DFT results

With r²SCAN on HSE06 geometries, we obtain for Rh on Ga's site in wurtzite GaN (P63mc) (charge 0, spin 1, about C3v symmetry, nucleus: N with 3 Ga at 1.92 to 1.95 Å and 1 Rh at 2.07 Å, 2.07 Å from the atom with the most spin, mean of 3 alike) a CQ(¹⁴N) of 0.51 MHz and a site spin magnetisation (Voronoi-cell integration) of 0.189 electrons.

With PBEsol on HSE06 geometries, we obtain for Ta on Al's site in wurtzite AlN (P63mc) (charge -1, spin 3/2, about Cs symmetry, nucleus: N with 3 Al at 1.82 to 1.86 Å and 1 Ta at 2.08 Å, 2.08 Å from the atom with the most spin, mean of 2 alike) (remark: sensitive to the k-mesh; the sign means little, as η is near 1) a CQ(¹⁴N) of 0.15 MHz.